DFT results

## orthorhombic ZnInAsSe (I2₁2₁2₁)
r2SCAN meta-GGA results
formation energy per atom: -0.57 eV per atom

## triclinic Sr₁₆CuCo₇Te₈O₄₈ (P1̄)
r2SCAN+U results
computed band gap Eg: 0.71 eV

## tetragonal ThMgPb (1 1 2) (I4/mmm)
r2SCAN meta-GGA results
remark: on (112), N next to Th, H to Mg and Th
final-state energy for NH₃ dissociation onto adjacent sites (r2SCAN): -1.75 eV

## orthorhombic Sc₅Sb₄Se (Immm)
r2SCAN meta-GGA results
formation energy per atom: -1.25 eV per atom

## tetragonal Sc₄GeS₃ (1 0 0) (I4/mmm)
r2SCAN meta-GGA results
work function: 3.22 eV

## CuMg2GaS4 (I-4)
DD-r2SCANH with spin-orbit coupling results
lowest direct band-to-band transition energy minus band gap in DD-r2SCANH: 0.00 eV

## tetragonal Mg₂Ag₃ (I4/mmm)
r2SCAN meta-GGA results
net magnetization: 0.00 μB per atom

## tetragonal Pd₅InAs (1 1 2) (P4/mmm)
DFT (PBEsol) results
surface energy: 1.39 J/m^2

## cubic Cu₇Ge (Fm3̄m), S interstitial
r2SCAN meta-GGA results
ΔV_rel(S_i): 25.2 Å3
change in total cell magnetisation on addition of one sulfur atom: 0.00 Bohr magnetons

## orthorhombic HfSnO₄ (Cmmm), element: O, face: (0 1 0)
r2SCAN meta-GGA results
energy to create one oxygen vacancy on a crystal facet: 3.34 eV

## tetragonal dizirconium silicide (Zr₂Si) (I4/mcm), (3 1 2) surface plane
DFT (PBEsol) results
work function: 3.78 eV

## rhombohedral Fe₅Co₄Ge (R3̄m)
r2SCAN meta-GGA results
mass density: 8.52 g/cm3
decomposition energy (negative if stable): 8 meV per atom
cohesive energy: 4.79 eV per atom
N(EF): 0.24 per eV per atom

## tetragonal Hf₃P (P4₂/n), without spin polarization
r2SCAN meta-GGA results
formation energy per atom: -0.86 eV per atom

## bixbyite lutetium oxide, Mn interstitial
r2SCAN meta-GGA results
binding energy of an extra manganese atom to the host lattice: -5.39 eV
ΔV_rel(Mn_i): 7.4 Å3
change in total cell magnetisation on addition of one manganese atom: 3 Bohr magnetons

## AgZnGaS3 (C2221)
r2SCAN meta-GGA results
mass density: 4.51 g/cm3
decomposition energy (negative if stable): 15 meV per atom
cohesive energy: 3.41 eV per atom

## rhombohedral Li₂Ba₂Se₃ (R3̄m)
HSE06 hybrid DFT results
computed band gap Eg: 3.13 eV

## tetragonal LiCaAu₅ (I4̄m2)
r2SCAN meta-GGA results
computed band gap Eg: 0.00 eV

## tetragonal ErZnAsO (P4/nmm)
HSE06 hybrid DFT results
mean atomic volume: 16.9 Å³ per atom

## rhombohedral BaCu₂Ga (R3̄m)
r2SCAN meta-GGA results
computed band gap Eg: 0.00 eV

## orthorhombic DyNiSi₂ (Cmcm)
r2SCAN meta-GGA results
shear modulus G: 74 GPa
elastic modulus: 187 GPa

## Pb11CdSn4Te16 (Cm)
HSEsol results
mass density: 7.87 g/cm3
decomposition energy (negative if stable): 19 meV per atom

## orthorhombic beryllium silicon nitride (3 2 0) (Pna2₁)
r2SCAN meta-GGA results
remark: may be polar
surface energy: 2.67 J/m^2

## tetragonal CaTlBi₂ (P4/mmm)
r2SCAN+rVV10 results
computed band gap Eg: 0.00 eV

## monoclinic La₂(CN₂)₃ (C2/c), O at the N position
the study of a defect in HSE06 (on r2SCAN+rVV10's structures) results
dopant donor level below the CBM (HSE06): 0.79 eV
HSE06 defect acceptor level above the VBM: 3.17 eV
deepest defect level from the nearest band edge (HSE06): 0.79 eV